DFT results

Q: What does DFT-PBEsol give for In3GaP3Bi (Pmm2)?
A: The electronic DOS in a window of about ±0.2 eV centered on the Fermi energy is 0.067 states/eV per atom.

Task: estimate the DFT-PBEsol result for GaCr2AuO4 (C2/m) (+2% biaxial strain in the (001) plane, other dimensions held) (remark: not the ground state).
Answer: electronic DOS in a window of about ±0.2 eV centered on the Fermi energy 0.345 states/eV per atom, spin polarisation near the Fermi level 13.42 %, largest atomic spin magnetic moment 2.255 Bohr magnetons, energy difference ΔE with respect to the unstrained lattice 10.31 meV atom⁻¹ and mean in-plane normal stress in the tension-positive convention 6.427 GPa

Q: What does SCAN give for VSe (P63/mmc) (on the lattice of NiSe)?
A: The electronic DOS in a window of about ±0.2 eV centered on the Fermi energy is 0.302 states/eV per atom, the spin polarisation near the Fermi level is 23.19 % and the largest atomic spin magnetic moment is 2.052 Bohr magnetons.

Task: estimate the r2SCAN+rVV10 result for Sr2RuSnO6 (C2/m).
Answer: electronic DOS in a window of about ±0.2 eV centered on the Fermi energy 0.427 states/eV per atom, spin polarisation near the Fermi level -99.99 % and largest atomic spin magnetic moment 1.488 Bohr magnetons

Task: estimate the DFT-PBE result for Ru2TaTi (P4/mmm).
Answer: electronic DOS in a window of about ±0.2 eV centered on the Fermi energy 0.820 states/eV per atom, avg. Fermi velocity v_F 3.106 10⁵ m/s, shear modulus (VRH average) 74.75 GPa, isotropic Young's modulus in the Voigt–Reuss–Hill (VRH) scheme 202.4 GPa, elastic stiffness constant C11 331.2 GPa and elastic stiffness constant C12 145.8 GPa

Task: estimate the r2SCAN+rVV10 result for CrMoW2N4 (P-3m1) (-1% uniaxial strain along [0001]) (remark: doubtful: the average over energy may be far from the value at the Fermi level itself, and can even change the other way).
Answer: electronic DOS in a window of about ±0.2 eV centered on the Fermi energy 0.432 states/eV per atom

Q: What does DFT (LDA) give for MnFe2Pd3 (P2/m) (on the lattice of MnFe2Ni3)?
A: The electronic DOS in a window of about ±0.2 eV centered on the Fermi energy is 1.067 states/eV per atom, the spin polarisation near the Fermi level is 18.74 % and the largest atomic spin magnetic moment is 2.521 Bohr magnetons.

In the lab, Ti (P63/mmc) shows a shear modulus of 43.8 GPa (293 K) and a Young's modulus of 107 GPa (in tension).
Task: estimate the DFT-PBE result for Ti (Fm-3m).
Answer: electronic DOS in a window of about ±0.2 eV centered on the Fermi energy 1.716 states/eV per atom, avg. Fermi velocity v_F 3.385 10⁵ m/s, shear modulus (VRH average) 36.95 GPa, isotropic Young's modulus in the Voigt–Reuss–Hill (VRH) scheme 99.66 GPa, elastic stiffness constant C11 134.4 GPa and elastic stiffness constant C12 97.41 GPa

Q: What does r2SCAN+D3(BJ) give for MoZrN2 (P-3m1) (-1.5% biaxial strain in the (11-20) plane)?
A: The electronic DOS in a window of about ±0.2 eV centered on the Fermi energy is 0.322 states/eV per atom, the energy difference ΔE with respect to the unstrained lattice is 9.749 meV atom⁻¹ and the mean in-plane normal stress in the tension-positive convention is -9.617 GPa.

Q: What does LDA (VWN) give for Pt2Mo-type Ni2V (Immm) (at 1.5 GPa)?
A: The electronic DOS in a window of about ±0.2 eV centered on the Fermi energy is 0.890 states/eV per atom and the avg. Fermi velocity v_F is 3.381 10⁵ m/s.

Measurements on Al (Fm-3m) find a shear modulus of 26.2 GPa (fcc), a Young's modulus of 70.3 GPa (isotropic), a C11 of 107.3 GPa (fcc, single crystal, 298 K) and a C12 of 60.7 GPa (fcc, single crystal).
Q: What does DFT-PBE give for aluminum?
A: The electronic DOS in a window of about ±0.2 eV centered on the Fermi energy is 0.392 states/eV per atom, the avg. Fermi velocity v_F is 14.95 10⁵ m/s, the shear modulus (VRH average) is 31.48 GPa, the isotropic Young's modulus in the Voigt–Reuss–Hill (VRH) scheme is 83.31 GPa, the elastic stiffness constant C11 is 114.4 GPa and the elastic stiffness constant C12 is 60.73 GPa.

Q: What does DFT-PBEsol give for PbLi3 (Fm-3m)?
A: The electronic DOS in a window of about ±0.2 eV centered on the Fermi energy is 0.316 states/eV per atom and the avg. Fermi velocity v_F is 8.396 10⁵ m/s.

Q: What does DFT-r2SCAN give for SnAl2PbO6 (Fm-3m) (on the lattice of PbTi2SnO6)?
A: The electronic DOS in a window of about ±0.2 eV centered on the Fermi energy is 0.694 states/eV per atom.

Q: What does DFT-PBEsol give for a 2D slab of manganese phosphorus triselenide (on the lattice of MnPS3)?
A: The electronic DOS in a window of about ±0.2 eV centered on the Fermi energy is 0.381 states/eV per atom, the spin polarisation near the Fermi level is 58.61 % and the largest atomic spin magnetic moment is 3.988 Bohr magnetons.

Task: estimate the vdW-DF result for WIrO5 (Amm2).
Answer: electronic DOS in a window of about ±0.2 eV centered on the Fermi energy 0.273 states/eV per atom

Q: What does DFT-PBEsol give for AuHf2 (I4/mmm) (-0.75% biaxial strain in the (001) plane)?
A: The electronic DOS in a window of about ±0.2 eV centered on the Fermi energy is 0.360 states/eV per atom, the avg. Fermi velocity v_F is 5.068 10⁵ m/s, the energy difference ΔE with respect to the unstrained lattice is 0.998 meV atom⁻¹ and the mean in-plane normal stress in the tension-positive convention is -1.133 GPa.

Q: What does DFT-PBEsol give for Mg2Co3Ni3C2 (P-4m2) (+3% biaxial strain in the (001) plane)?
A: The electronic DOS in a window of about ±0.2 eV centered on the Fermi energy is 0.684 states/eV per atom.

Task: estimate the GFN1-xTB (tight binding) result for Si2CGe (Pmn21) (+1.2% shear strain between [001] and [010]).
Answer: electronic DOS in a window of about ±0.2 eV centered on the Fermi energy 0.058 states/eV per atom, energy difference ΔE with respect to the unstrained lattice 0.673 meV atom⁻¹ and shear stress τ 1.110 GPa

Q: What does PW91 give for Pt3W (I4/mmm) (-2.25% biaxial strain in the (001) plane)?
A: The electronic DOS in a window of about ±0.2 eV centered on the Fermi energy is 0.605 states/eV per atom and the avg. Fermi velocity v_F is 5.003 10⁵ m/s.

Q: What does rev-vdW-DF2 give for InCuAg2 (P3m1) (+0.75% biaxial strain in the (0001) plane) (remark: doubtful: the k-mesh, or the interpolation on it, may be too coarse)?
A: The electronic DOS in a window of about ±0.2 eV centered on the Fermi energy is 0.303 states/eV per atom.

Q: What does DFT-PBE give for gallium nitride (P-6m2)?
A: The electronic DOS in a window of about ±0.2 eV centered on the Fermi energy is 0.269 states/eV per atom, the avg. Fermi velocity v_F is 4.982 10⁵ m/s and the energy relative to wurtzite is 947.8 meV atom⁻¹.

Task: estimate the SCAN result for Zr2Hf3N5 (C2/m) (+4.5% biaxial strain in the (001) plane).
Answer: electronic DOS in a window of about ±0.2 eV centered on the Fermi energy 0.321 states/eV per atom

Task: estimate the MS2 result for SrScIr4 (F-43m) (+4.5% biaxial strain in the (001) plane).
Answer: electronic DOS in a window of about ±0.2 eV centered on the Fermi energy 0.760 states/eV per atom

Q: What does DFT-r2SCAN give for B1 cadmium telluride?
A: The electronic DOS in a window of about ±0.2 eV centered on the Fermi energy is 0.335 states/eV per atom and the avg. Fermi velocity v_F is 5.238 10⁵ m/s.

Task: estimate the AM05 result for Zn6MnV (P4/mmm) (-1.6% biaxial strain in the (001) plane) (remark: doubtful).
Answer: electronic DOS in a window of about ±0.2 eV centered on the Fermi energy 0.420 states/eV per atom, spin polarisation near the Fermi level 1.56 % and largest atomic spin magnetic moment 2.390 Bohr magnetons

Q: What does DFT-PBE give for Sn2Li2C3 (R3m)?
A: The electronic DOS in a window of about ±0.2 eV centered on the Fermi energy is 0.328 states/eV per atom.

Q: What does LDA (VWN) give for Ca2CdGe (Fmmm)?
A: The electronic DOS in a window of about ±0.2 eV centered on the Fermi energy is 0.360 states/eV per atom.

Q: What does DFT-PBE give for CSi3 (P-4m2)?
A: The electronic DOS in a window of about ±0.2 eV centered on the Fermi energy is 0.112 states/eV per atom.

Task: estimate the RPBE result for Zn3Pt3Ge2 (R3m) (on the lattice of Pt3Zn3Sn2).
Answer: electronic DOS in a window of about ±0.2 eV centered on the Fermi energy 0.453 states/eV per atom

Task: estimate the r2SCAN+D3(BJ) result for WTaS2Te2 (P-6m2).
Answer: electronic DOS in a window of about ±0.2 eV centered on the Fermi energy 0.564 states/eV per atom

Task: estimate the DFT-r2SCAN result for tungsten phosphide (P-6m2) (at 10 GPa).
Answer: electronic DOS in a window of about ±0.2 eV centered on the Fermi energy 0.339 states/eV per atom and avg. Fermi velocity v_F 7.402 10⁵ m/s

Q: What does revPBE give for rutile niobium dioxide (P42/mnm) (at 6 GPa)?
A: The electronic DOS in a window of about ±0.2 eV centered on the Fermi energy is 0.507 states/eV per atom.